First-principles data

TASK gives Zn₄SSe₃ (Cm, No. 8) a calculated minimum vertical band gap of 2.987 eV.